Simulation summary

We ran optB88-vdW//r2SCAN+rVV10 on the reaction CCTBA → Co2(CO)5(C6H10)* + CO* (CCTBA = dicobalt hexacarbonyl tert-butylacetylene) at a full inhibitor layer of butanethiol (bound by BuSH → C4H9S* + ½ H2; 5.6 per nm²) on bare TiN(100) (1.78 nm² cell) (remark: not checked against measurements; from a constrained structure, not a true saddle; its electronic state is in doubt; the reference layer relaxed to a lower form) and found that its activation barrier relative to the adsorbed state is 6.65 eV.

When the reaction BuSH → SBu* + H* (by S-H scission; BuSH = butanethiol) on monoclinic HfO₂(1̄11) hydroxylated to 2.3 OH/nm² at terminal sites and 2.3 OH/nm² at bridging sites (1.31 nm² of surface per supercell) is calculated with optB88-vdW//r2SCAN+rVV10 (remark: r2SCAN+rVV10 missed its lab check on barriers), the activation barrier relative to the adsorbed state is 0.13 eV and the E_TS − E(separated reactants) is -1.12 eV.